DFT results

compound & space group & case & theory & calculated band gap [eV] & experimental value \\
\hline
tetragonal Co$_3$WTi$_4$ & #123 & - & LDA & 0.0 & - \\
orthorhombic Pd$_3$Nb$_3$Ti$_3$ZrHf$_2$ & #35 & - & PBEsol & 0.0 & - \\
rhombohedral ordered ZnS$_{0.5}$Te$_{0.5}$ & #160 & - & WC & 0.2 & ZnS0.5Te0.5 (alloy): band gap = 2.36 eV \\
ε-TaN & #189 & - & HISS & 0.0 & band gap = 0 eV (ε, hexagonal, a metal, no gap) \\
hexagonal LaY & #187 & - & HSE06 & 0.0 & LaY (phase not stated): band gap = 0 eV (a metal, no gap) \\
triclinic Zn$_2$AgI$_5$ & #1 & at a pressure of 1.5 GPa & PBEsol+D3 & 2.2 & - \\
tetragonal Sc$_2$GeMoO$_8$ & #82 & - & mTASK & 3.2 & - \\
cubic VMo & #221 & - & r2SCAN+rVV10 & 0.0 & - \\
Au2In2Sb & P-3m1 & -4.5% uniaxial strain along [11-20] & PBEsol & 0.0 & - \\
L12 MnPt3 & Pm-3m & -1% biaxial strain in the (111) plane & LDA (VWN) & 0.0 & - \\
L12 Ni3Fe & Pm-3m & +1.2% biaxial strain in the (001) plane & PBEsol+DMFT & 0.0 & - \\
tetragonal Ga$_4$PAs$_2$Sb & #82 & uniaxially strained by -2% along [110] & HSE06 & 1.1 & - \\